First-principles data

PBEsol+SOC gives Co2AgCu3 (space group P4/mmm) a near-Fermi-level density of states (DOS, window half-width ≈ 0.2 eV) of 0.952 states/eV per atom, a maximum atom-resolved spin moment of 1.661 μ_B and a largest single-atom μ_orb (magnitude) of 0.108 μ_B.

HSE gives Zr₄Ta₄SiGe₃ (space group No. 6) (lattice parameters set to Zr₄Mo₄SiGe₃ values) a near-Fermi-level density of states (DOS, window half-width ≈ 0.4 eV) of 0.399 states/eV per atom.